CeGe₇O₁₆ (P1, triclinic) by r2SCAN -> calculated density 3.96 g/cm^3, decomposition energy ΔE_d (compound minus competing phases) 131 meV per atom, atomisation energy per atom 5.12 eV per atom
NaBTeO₅ (Pna2₁, orthorhombic) by r2SCAN -> calculated density 4.34 g/cm^3, decomposition energy ΔE_d (compound minus competing phases) -3 meV per atom, atomisation energy per atom 4.72 eV per atom
In₃AlO₆ (Pna2₁, orthorhombic) by r2SCAN -> calculated density 6.23 g/cm^3, decomposition energy ΔE_d (compound minus competing phases) 67 meV per atom, atomisation energy per atom 4.93 eV per atom
B5O3N3 (P-62m) by r2SCAN -> calculated density 2.27 g/cm^3, decomposition energy ΔE_d (compound minus competing phases) 17 meV per atom, atomisation energy per atom 6.79 eV per atom
Ga7Te8Cl5 (P1) by r2SCAN+rVV10 -> calculated density 4.17 g/cm^3, decomposition energy ΔE_d (compound minus competing phases) 83 meV per atom, atomisation energy per atom 3.06 eV per atom
Y2TaAlC2 (P63/mmc) by r2SCAN -> calculated density 6.63 g/cm^3, decomposition energy ΔE_d (compound minus competing phases) 100 meV per atom, atomisation energy per atom 6.34 eV per atom, density of states at the Fermi level 0.48 per eV per atom
LaRuSi₂ (Cmcm, orthorhombic) by r2SCAN -> calculated density 6.40 g/cm^3, decomposition energy ΔE_d (compound minus competing phases) 7 meV per atom, atomisation energy per atom 5.77 eV per atom, density of states at the Fermi level 0.38 per eV per atom
Nb₂Mo₂C₃ (C2/m, monoclinic) by r2SCAN -> calculated density 8.10 g/cm^3, decomposition energy ΔE_d (compound minus competing phases) 41 meV per atom, atomisation energy per atom 7.10 eV per atom, density of states at the Fermi level 0.47 per eV per atom
Cu5Sn4Sb2 (P-3m1) by r2SCAN -> calculated density 7.91 g/cm^3, decomposition energy ΔE_d (compound minus competing phases) 53 meV per atom, atomisation energy per atom 3.37 eV per atom, density of states at the Fermi level 0.39 per eV per atom
LaNiSi₂ (Cmcm, orthorhombic) by revTPSS -> calculated density 6.00 g/cm^3, density of states at the Fermi level 0.45 per eV per atom
Ta₃Ru₁₂Ga₁₀Ge (Cmmm, orthorhombic) by r2SCAN -> calculated density 11.45 g/cm^3, decomposition energy ΔE_d (compound minus competing phases) 24 meV per atom, density of states at the Fermi level 0.21 per eV per atom
Nb2WRe5N12 (P321) by PBEsol -> calculated density 10.91 g/cm^3, decomposition energy ΔE_d (compound minus competing phases) 5 meV per atom, density of states at the Fermi level 0.33 per eV per atom
Ca₇BeNb₈F₄₈ (R3m, rhombohedral) by r2SCAN -> calculated density 2.69 g/cm^3, decomposition energy ΔE_d (compound minus competing phases) 55 meV per atom, atomisation energy per atom 5.31 eV per atom
LiCo4P12 (Im-3) by r2SCAN -> calculated density 4.43 g/cm^3, decomposition energy ΔE_d (compound minus competing phases) 42 meV per atom, atomisation energy per atom 4.09 eV per atom, density of states at the Fermi level 0.31 per eV per atom
Lu2BiO2 (P-3m1) by r2SCAN+rVV10 -> calculated density 10.86 g/cm^3, decomposition energy ΔE_d (compound minus competing phases) 92 meV per atom, atomisation energy per atom 6.31 eV per atom, density of states at the Fermi level 0.22 per eV per atom
Sc₇Al₉O₂₄ (Cm, monoclinic) by r2SCAN -> calculated density 4.25 g/cm^3, decomposition energy ΔE_d (compound minus competing phases) 42 meV per atom, atomisation energy per atom 6.72 eV per atom
TiSn2O4 (P42/mbc) by r2SCAN -> calculated density 5.38 g/cm^3, decomposition energy ΔE_d (compound minus competing phases) 23 meV per atom, atomisation energy per atom 5.43 eV per atom
Ru₂B (P6₃/mmc, hexagonal) by r2SCAN -> calculated density 10.45 g/cm^3, decomposition energy ΔE_d (compound minus competing phases) 60 meV per atom, atomisation energy per atom 6.44 eV per atom, density of states at the Fermi level 0.46 per eV per atom
TiTa₁₁WSi₃B₁₄ (Pmmn, orthorhombic) by PBEsol -> calculated density 12.50 g/cm^3, decomposition energy ΔE_d (compound minus competing phases) 25 meV per atom, density of states at the Fermi level 0.22 per eV per atom
Co₇Al₂₂O₄₀ (C2, monoclinic) by r2SCAN -> calculated density 4.17 g/cm^3, decomposition energy ΔE_d (compound minus competing phases) 28 meV per atom, atomisation energy per atom 6.13 eV per atom
Sr₄La₅In₅Ta₂O₂₄ (P1, triclinic) by r2SCAN -> calculated density 6.92 g/cm^3, decomposition energy ΔE_d (compound minus competing phases) 39 meV per atom, atomisation energy per atom 6.02 eV per atom
CoAlO₃ (R3c, rhombohedral) by r2SCAN -> calculated density 5.24 g/cm^3, decomposition energy ΔE_d (compound minus competing phases) 12 meV per atom, atomisation energy per atom 5.67 eV per atom
Cr₂MnGeC₆Te₂ (P3m1, trigonal) by r2SCAN -> calculated density 4.56 g/cm^3, atomisation energy per atom 5.46 eV per atom, density of states at the Fermi level 0.239 per eV per atom
NiPt (P-3m1) by r2SCAN -> calculated density 15.77 g/cm^3, decomposition energy ΔE_d (compound minus competing phases) 23 meV per atom, atomisation energy per atom 5.28 eV per atom, density of states at the Fermi level 0.59 per eV per atom
Zr₄C₃N (Pm3̄m, cubic) by r2SCAN -> calculated density 6.72 g/cm^3, decomposition energy ΔE_d (compound minus competing phases) -1 meV per atom, atomisation energy per atom 7.58 eV per atom, density of states at the Fermi level 0.19 per eV per atom
V₅Mn₄Fe (R3̄m, rhombohedral) by r2SCAN -> calculated density 6.62 g/cm^3, decomposition energy ΔE_d (compound minus competing phases) 3 meV per atom, atomisation energy per atom 4.29 eV per atom, density of states at the Fermi level 0.61 per eV per atom
Be2Ga2V6O20·H2O (P1) by r2SCAN -> calculated density 2.35 g/cm^3, decomposition energy ΔE_d (compound minus competing phases) 37 meV per atom, atomisation energy per atom 5.52 eV per atom
Cr₂Be₃Si (P4₃32, cubic) by r2SCAN -> calculated density 4.45 g/cm^3, decomposition energy ΔE_d (compound minus competing phases) 57 meV per atom, atomisation energy per atom 4.06 eV per atom, density of states at the Fermi level 0.25 per eV per atom
HfNiAs (R3m, rhombohedral) by r2SCAN -> calculated density 11.05 g/cm^3, decomposition energy ΔE_d (compound minus competing phases) 42 meV per atom, atomisation energy per atom 5.48 eV per atom, density of states at the Fermi level 0.44 per eV per atom
InAl₂As₃ (Cc, monoclinic) by r2SCAN+rVV10 -> calculated density 4.48 g/cm^3, decomposition energy ΔE_d (compound minus competing phases) 3 meV per atom, atomisation energy per atom 3.74 eV per atom
NaScS₂ (R3̄m, rhombohedral) by r2SCAN -> calculated density 2.73 g/cm^3, atomisation energy per atom 4.77 eV per atom
CoS (F-43m) by PBEsol -> calculated density 5.18 g/cm^3, decomposition energy ΔE_d (compound minus competing phases) 191 meV per atom, density of states at the Fermi level 1.05 per eV per atom [experimental value: CoS (phase not stated): density = 5.45 g/cm³ (described as amorphous powder)]